Simulation summary

revTPSS gives ZrHfNbN3 (P3m1) (remark: doubtful: it includes the strain energy of another functional's geometry) a heat of formation of -1.6 eV per atom.
AM05 gives AgCdTi4 (P4/mmm) a heat of formation of -0.1 eV per atom.
r2SCAN predicts that BAs (Fm-3m) has a heat of formation of 0.9 eV per atom.
HSE06 gives PdZrSr2O6 (Fm-3m) a heat of formation of -2.4 eV per atom.